When Al3 As5 B1 In1(11-20) surface in #160 (5.9 Å thick) is calculated with TASK, the electron affinity χ is 4.18 eV.

We ran DFT-HSE06 on a neutral Mo-site vacancy (V_Mo) in Al1 Mo1 Pd6 in #123 (simulation box of 32 atoms) and found that its average DOS within approximately ±0.4 eV of the Fermi level is 0.299 states/eV per atom, its spin polarization near the Fermi level is 4.46 %, its net μ_spin per cell is 0.515 μB and its largest on-site spin moment is 0.311 μB.

When the (10-10) surface of MgY2Rh3 in P-3m1 (12.1 Å film) is calculated with DFT-r2SCAN, the mean nearest-neighbor separation is 2.757 angstrom, the distance between the top and bottom atomic planes of the slab is 10.87 angstrom and the shortest interatomic distance is 2.645 angstrom.

We ran DFT-r2SCAN on hexagonal chromium heminitride and found that its lattice parameter a is 4.740 angstrom and its length of lattice vector c is 4.381 angstrom. Experimentally, it has a = 4.795, c = 4.469 Å (hexagonal).

When a neutral Mg-site vacancy (V_Mg) (13-fold site) in Ag2 Cu1 Mg4 in #166 (28 atoms per supercell, pure elements as reference) is calculated with r2SCAN+SOC, the ΔEf is 1.21 eV.

We ran DFT-r2SCAN on Al1 Mg7 Pt4 in #5 (intermediate pair configuration) (remark: doubtful: the cell, or its vacuum, may be too small for this result) and found that its pair interaction energy (negative = attractive) is 0.028 eV.

When Al1 Co3 Pt2 in #123 is calculated with DFT-HSE06, the theoretical E_gap is 0.00 eV.

When a free-standing 2D crystal of As1 P5 in #8 (1-layer) is calculated with rev-vdW-DF2, the me* is 0.18 mₑ.